Simulation summary

According to PBEsol, the (11-20) surface of TlO3Cl (space group R3m) (8.9 Å film) has an electron affinity of 2.58 eV. At the HSE06 level, a neutral gallium-on-phosphorus antisite (site 2 of 2) in Ga₃InP₂Sb₂ (space group R3m) (32-atom cell) shows a calculated gap between filled and empty levels of 0.000 eV. At the r2SCAN level, SnIn₇As₅Sb (space group P1) (far pair) shows a calculated gap between filled and empty levels of 0.000 eV. According to Stillinger-Weber (force field), Hg₄CdSe₄Te (space group I4̄m2) has an elastic constant C44 of 23.20 GPa, a Poisson's ratio (Hill average) of 0.328, a longitudinal speed of sound in a polycrystal of 3.104 km/s, a transverse speed of sound in a polycrystal of 1.571 km/s and an elastic Debye temperature of 170.5 K. According to ωB97X, Pd₂Ba₂SeS₃ (space group Pm) has a calculated band gap of 5.65 eV. According to MACE-MPA-0 (machine-learned potential), Ge₂C (space group I4₁/amd) (remark: doubtful: it relaxed to a cell whose proportions differ from the given one's by over 8%) has a volume of 15.1 Å³/atom. According to r2SCAN, VTiZr₃N₅ (space group Imm2) (remark: not the ground state) has a net magnetic moment of 0.23 μB/atom. According to r2SCAN+D3(BJ), an isolated sheet of Sn₄HfS₉Se (space group Cm) (2 layers) has a mean distance to the nearest neighbour of 2.564 Å, a height between the outermost atoms of 9.111 Å and a mean spacing of the layers of 6.008 Å. According to r2SCAN+D3(BJ), an isolated sheet of TiHfSSe₃ (space group Pm) (3 layers) (remark: doubtful) has an electron affinity of 5.52 eV. According to rSCAN, H substituting for O (site 1 of 4) in HfW2TiO8 (space group Cmm2) (6.25% H) has a density of states within about 0.4 eV of the Fermi level of 0.330 states/eV per atom. At the HSE06 level, niobium incorporated on the tungsten sublattice in WY₂O₆ (space group P4₂/mnm) (1 in 4) shows a calculated widest gap near the Fermi level of 3.718 eV, a calculated gap between filled and empty levels of 0.319 eV, a net spin moment of the cell of 1 μB and a largest spin moment on one atom of 0.224 μB. According to PBEsol, gallium incorporated on the silicon sublattice in Al₆FeSi₂ (space group P6̄2m) (1 in 6) has a substitution energy of 0.10 eV. At the vdW-DF2 level, a Bi₃CuO₆(110) slab (space group P2/m) (9.5 Å film) (remark: doubtful: it includes the strain energy of another functional's geometry) shows a surface energy of 0.66 J/m2. At the r2SCAN level, titanium incorporated on the niobium sublattice in NiNb₄As (space group P4/mcc) (1 in 16) shows a substitution energy of -0.32 eV. At the rev-vdW-DF2 level, barium incorporated on the titanium sublattice in Ti₂CaO₄ (space group Cmcm) (1 in 12) shows a density of states within about 0.4 eV of the Fermi level of 0.396 states/eV per atom. At the MVS level, antimony incorporated on the silicon sublattice (8-fold site) in Ru₅Si₃ (space group Pbam) (1 in 12) shows a density of states within about 0.4 eV of the Fermi level of 0.760 states/eV per atom. At the LDA level, a thin film exposing the (001) face of Sn₂Cu (about 12 Å thick) shows a density of states within about 0.2 eV of the Fermi level of 0.470 states/eV per atom. According to r2SCAN, La2Nb25C27 (space group R-3m) (far pair) has a shortest distance between the two La atoms of 5.577 Å. At the PET-OMat-S (machine-learned potential) level, NiPd₂Co₅ (space group R3m) shows a shear modulus (Hill average) of 87.60 GPa, a Young's modulus (Hill average) of 227.0 GPa, an elastic constant C11 of 332.7 GPa, an elastic constant C12 of 133.0 GPa, an elastic constant C13 of 98.68 GPa and an elastic constant C33 of 342.7 GPa. At the r2SCAN level, a neutral iridium-site vacancy in IrMg₄Ca (space group Pmma) (24-atom cell) shows a mean outward shift of the defect site's first shell of neighbours of 0.077 Å and a largest shift of a host atom of 0.153 Å. According to PBEsol+SOC, iron incorporated on the titanium sublattice in L21 AlCu₂Ti (1 in 8) has a density of states within about 0.4 eV of the Fermi level of 0.489 states/eV per atom, a net spin moment of the cell of 4.203 μB, a largest spin moment on one atom of 2.776 μB and a largest orbital moment on one atom, in size of 0.068 μB. According to PET-OMat-S (machine-learned potential), a neutral manganese-site vacancy in Ni₂PdMn (space group P4/mmm) (32-atom cell, from the pure elements) has a formation energy of 2.11 eV. According to r2SCAN, Sc substituting for Zr (site 2 of 2) in Lu4Zr3O12 (space group P-1) (1 in 6) has a net spin moment of the cell of 1 μB and a largest spin moment on one atom of 0.188 μB. At the HSE06+D3(BJ) level, nitrogen incorporated on the sulfur sublattice (site 1 of 3) in Pt₃VS₃Se₅ (space group Cm) (11.1% N) shows a net spin moment of the cell of 2.506 μB and a largest spin moment on one atom of 1.276 μB.